Calculated properties

When a neutral vacant Cu site in hexagonal CuPSr (P6_3/mmc) (periodic cell with 24 atoms) is calculated with SCAN, the density of states N(E) averaged over approximately E_F ± 0.4 eV is 0.153 states/eV per atom.